Calculated properties

Q: What does MACE-MPA-0 (machine-learned potential) give for CaIn$_2$SnO$_6$ (R3, rhombohedral) ((10$\bar{1}$0) in-plane biaxial strain of -0.75%)?
A: The volume is 13 Å³ per atom.

Q: What does SCAN give for RhAl$_2$In (I$\bar{4}$m2, tetragonal)?
A: The volume is 16 Å³ per atom.

Task: estimate the rVV10 result for TiZr$_2$S$_2$Se$_4$ (C2/m, monoclinic).
Answer: volume 24 Å³ per atom

Q: What does PET-MAD-S 1.6 (machine-learned potential) give for Mg3ZrTi2Pd6 (Immm)?
A: The volume is 16 Å³ per atom.

Task: estimate the DFT (r2SCAN) result for Ta$_2$Ni$_4$Al$_3$Ge$_3$ (I4/mmm, tetragonal).
Answer: volume 13 Å³ per atom

Task: estimate the hybrid DFT (HSE06) result for Cd$_2$Mg$_3$ZnS$_6$ (P1, triclinic).
Answer: volume 23 Å³ per atom

Task: estimate the DFT-PBEsol result for Nb$_3$TiRh$_2$ (P4mm, tetragonal).
Answer: volume 16 Å³ per atom

Task: estimate the hybrid DFT (HSE06) result for ordered PbS$_{0.25}$Se$_{0.25}$Te$_{0.5}$ (R3m, rhombohedral).
Answer: volume 35 Å³ per atom